With r2SCAN, we obtain for F14 In2 Sb1 Sc3 (Imm2) a hole mass (harmonic mean over directions) of 1.480 m_e and a median energy of the optical transitions of 8.111 eV.
Calculations on Ga1 S1 Se1 (Pmna) with r2SCAN yield a hole mass (harmonic mean over directions) of 0.649 m_e.
With PBEsol, we obtain for Na3 P1 (Pm$\bar{3}$m) a hole mass (harmonic mean over directions) of 1.397 m_e, a shear modulus (Hill average) of 6.60 GPa, a Young's modulus (Hill average) of 17.12 GPa, an elastic constant C11 of 40.55 GPa and an elastic constant C12 of 0.82 GPa.
With r2SCAN, we obtain for Cs2 Cu1 K1 Rb2 Sb2 (R$\bar{3}$m) (+2% equibiaxial strain in (10$\bar{1}$0)) a hole mass (harmonic mean over directions) of 1.630 m_e, an energy relative to the unstrained cell of 2.537 meV/atom and a mean in-plane stress, positive in tension of 0.517 GPa.
With LDA, we obtain for Ag1 F1 Ge1 Se1 (P4/nmm) a hole mass (harmonic mean over directions) of 0.391 m_e.
Calculations on Hf1 S7 Se1 Sn3 (R3m) (-2.4% (0001) biaxial strain, out-of-plane dimension fixed) with r2SCAN yield a hole mass (harmonic mean over directions) of 0.796 m_e, an energy relative to the unstrained cell of 10.39 meV/atom and a mean in-plane stress, positive in tension of -2.952 GPa.
Calculations on Ta4Ir5As5 (I-4) with mBJ yield a hole mass (harmonic mean over directions) of 0.811 m_e.
With PBEsol, we obtain for Cd1 Ge1 O3 (R$\bar{3}$c) (at a pressure of 5 GPa) a hole mass (harmonic mean over directions) of 1.889 m_e.
Calculations on zinc-blende CdS (F$\bar{4}$3m) (ε_[110] = +2%, uniaxial) with mTASK yield a hole mass (harmonic mean over directions) of 0.448 m_e. In the lab, unstrained CdS (phase not stated) shows a hole mass of 0.8 m_e (weighted average).
Calculations on C3BrN (P21/m) with r2SCAN+D3(BJ) yield a hole mass (harmonic mean over directions) of 1.418 m_e.
With r2SCAN, we obtain for Ba1 Pb3 S4 (Cmmm) (remark: doubtful) a hole mass (harmonic mean over directions) of 0.184 m_e.
Calculations on Al7 As4 Sb3 (R3) with LAK yield a hole mass (harmonic mean over directions) of 0.265 m_e.
With OFR2, we obtain for Cu2 Hg1 S4 Si1 (I$\bar{4}$2m) (at a pressure of 8 GPa) a hole mass (harmonic mean over directions) of 0.412 m_e.
Calculations on C$_{10}$H$_{16}$N$_{2}$Se$_{2}$ (P$\bar{1}$) (at a pressure of 1 GPa) with r2SCAN+D3(BJ) yield a hole mass (harmonic mean over directions) of 2.006 m_e.
With r2SCAN, we obtain for alpha-TeO2 (P41212) (+1% biaxial strain in the (001) plane) a hole mass (harmonic mean over directions) of 2.615 m_e, a median energy of the optical transitions of 6.457 eV, an energy relative to the unstrained cell of 0.534 meV/atom and a mean in-plane stress, positive in tension of 0.908 GPa.
Calculations on C10Br8N2 (P21/c) (at 3 GPa) with optPBE-vdW (remark: doubtful) yield a hole mass (harmonic mean over directions) of 2.458 m_e.
Calculations on Ge1 Mn2 Se4 (I$\bar{4}$2m) (-2.4% uniaxial deformation along [001], cell otherwise fixed) with r2SCAN (remark: doubtful: it relaxed to a cell whose proportions differ from the given one's by over 8%) yield a hole mass (harmonic mean over directions) of 1.802 m_e, a largest spin moment on one atom of 4.328 μB, an orbital moment of the most magnetic element of 0.008 μB, an energy relative to the unstrained cell of 2.331 meV/atom and a uniaxial stress, positive in tension of -1.185 GPa.
Calculations on ZnGaAlS4 (I-4) (at 0.5 GPa) with PBEsol yield a hole mass (harmonic mean over directions) of 0.492 m_e.
Calculations on Al6 As8 Ga1 In1 (Cm) with PBEsol yield a hole mass (harmonic mean over directions) of 0.218 m_e.
With SCAN+rVV10, we obtain for Ga2Al3BN6 (R3) a hole mass (harmonic mean over directions) of 0.704 m_e.
Calculations on F1 H5 Rb2 Sn1 (I4mm) (ε_[100] = +1.5%, uniaxial) with PBEsol yield a hole mass (harmonic mean over directions) of 0.970 m_e, a median energy of the optical transitions of 7.086 eV, an energy relative to the unstrained cell of 0.162 meV/atom and a uniaxial stress, positive in tension of 0.301 GPa.
With LDA, we obtain for C1 O2 (C2/c) (at a pressure of 1.5 GPa) a hole mass (harmonic mean over directions) of 2.484 m_e.
With PBEsol, we obtain for Cd5 Mg2 Se7 (R3m) a hole mass (harmonic mean over directions) of 0.274 m_e.
With r2SCAN+D3(BJ), we obtain for Ge1 Pd1 S4 (P2/m) (remark: doubtful) a hole mass (harmonic mean over directions) of 0.714 m_e.